- the reaction RuCl4* + Si* → RuCl3* + SiCl* on Ru/Si-terminated CsCl-type RuSi(110): rev-vdW-DF2 (remark: the barrier may be too low, as DFT didn't follow the whole path) Ru-Cl distance in the transition state (breaking bond) 2.41 Å, Cl-Si distance in the transition state (forming bond) 2.29 Å, magnitude of the transition state's imaginary frequency (rigid slab) 43 cm-1, net Bader charge on the adsorbate in the transition state -0.91 e, zero-point correction to the forward barrier -0.01 eV
- AlH(CH3)2 + RuCl4 → AlH(CH3)2Cl + RuCl3 reaction with all species adsorbed on Al-terminated RuAl(100): rev-vdW-DF2 Ru-Cl distance in the transition state (breaking bond) 3.01 Å, Al-Cl distance in the transition state (forming bond) 3.71 Å, magnitude of the transition state's imaginary frequency (rigid slab) 119 cm-1, net Bader charge on the adsorbate in the transition state -3.40 e, zero-point correction to the forward barrier 0.00 eV